Computed values

Formula & Symmetry & Method & Result \\
\hline
Sr2VO(PO4)2 & Cc & r2SCAN+U & saturation magnetic polarisation Js 0.069 T \\
CoNi2Pt4Cu intermetallic & P4mm, #99 & DFT (r2SCAN) & saturation magnetic polarisation Js 0.58 T; Fermi-level spin polarization -58 % \\
calcium cadmium uranium fluoride CaCdUF8 & I-4m2, #119 & r2SCAN+U & saturation magnetic polarisation Js 0.14 T \\
cerium silver telluride CeAg3Te3 & R-3, #148 & r2SCAN+rVV10 & saturation magnetic polarisation Js 0.059 T \\
Ni6ZnAl & P4/mmm & DFT (r2SCAN) & saturation magnetic polarisation Js 0.31 T; Fermi-level spin polarization -60 % \\
BMnO3 & C2/c, #15 & r2SCAN+U & saturation magnetic polarisation Js 1.02 T \\
lithium manganese uranium selenide Li3Mn2USe6 & C2/m, #12 & DFT (r2SCAN) & saturation magnetic polarisation Js 0.51 T \\
MgCo2Mn4O12 & C2 & r2SCAN+U+rVV10 & saturation magnetic polarisation Js 0.72 T \\
indium plutonium fluoride InPu2F8 & Cm, #8 & r2SCAN+U & saturation magnetic polarisation Js 0.60 T; Fermi-level spin polarization 100 % \\
VFeZn intermetallic & I4mm, #107 & DFT (r2SCAN) & saturation magnetic polarisation Js 0.12 T; Fermi-level spin polarization -66 % \\
niobium sulfide Nb5S8 & P312, #149 & r2SCAN+rVV10 & saturation magnetic polarisation Js 0.018 T; Fermi-level spin polarization 27 % \\
barium chromium nickel arsenide BaCrNiAs2 & I-4m2, #119 & DFT (r2SCAN) & saturation magnetic polarisation Js 0.22 T; Fermi-level spin polarization 100 % \\
Mn3Fe(PO4)6 & R3 & r2SCAN+U & saturation magnetic polarisation Js 0.32 T; Fermi-level spin polarization 97 % \\
HgO14P4V2 & P-1, #2 & r2SCAN+U & saturation magnetic polarisation Js 0.18 T \\
PaCo5P2 & Immm & DFT (r2SCAN) & saturation magnetic polarisation Js 0.10 T; Fermi-level spin polarization 16 % \\
Y2Co5B4 & Fmmm & DFT (r2SCAN) & saturation magnetic polarisation Js 0.047 T; Fermi-level spin polarization 38 % \\
Co3F4O2 & C2/m, #12 & r2SCAN+U & saturation magnetic polarisation Js 0.12 T \\
V4Fe3Co intermetallic & P4/mmm, #123 & DFT (r2SCAN) & saturation magnetic polarisation Js 0.011 T; Fermi-level spin polarization 7 % \\
Co3Pd intermetallic & I4/mmm, #139 & DFT (r2SCAN) & saturation magnetic polarisation Js 1.49 T; Fermi-level spin polarization -59 % \\
manganese hafnium fluoride MnHfF6 & C2/m, #12 & r2SCAN+U+rVV10 & saturation magnetic polarisation Js 0.53 T \\
Zr3Co6Si5 & Pmmn & DFT (r2SCAN) & saturation magnetic polarisation Js 0.18 T; Fermi-level spin polarization -37 % \\
YRhSi & P4/nmm & DFT (r2SCAN) & saturation magnetic polarisation Js 0.064 T; Fermi-level spin polarization 25 % \\
Ce2PuN2Se2 & C2/m & DFT (r2SCAN) & saturation magnetic polarisation Js 0.46 T; Fermi-level spin polarization 100 % \\
yttrium titanium iron carbide YTiFe11C & Imm2, #44 & DFT (r2SCAN) & saturation magnetic polarisation Js 1.64 T; Fermi-level spin polarization 5 % \\
sodium calcium neptunium chloride Na2CaNpCl8 & P2/m, #10 & r2SCAN+rVV10 & saturation magnetic polarisation Js 0.11 T \\
manganese titanium sulfide Mn4TiS8 & R-3m, #166 & DFT (r2SCAN) & saturation magnetic polarisation Js 0.29 T; Fermi-level spin polarization 99 % \\
ScCo3C & Pm-3m & DFT (r2SCAN) & saturation magnetic polarisation Js 0.66 T; Fermi-level spin polarization 28 % \\
LaMgBi2 intermetallic & P4/nmm, #129 & r2SCAN+rVV10 & saturation magnetic polarisation Js 0.043 T; Fermi-level spin polarization 39 % \\
Y2CoIrGa intermetallic & Imm2, #44 & DFT (r2SCAN) & saturation magnetic polarisation Js 0.12 T; Fermi-level spin polarization 11 % \\
Na3Pu2ZrS6 & C2/m & DFT (r2SCAN) & saturation magnetic polarisation Js 0.47 T; Fermi-level spin polarization 100 % \\
C4Ca5S & Cm, #8 & DFT (r2SCAN) & saturation magnetic polarisation Js 0.022 T; Fermi-level spin polarization -18 % \\
NaSc2UO6 & R3 & r2SCAN+U & saturation magnetic polarisation Js 0.090 T \\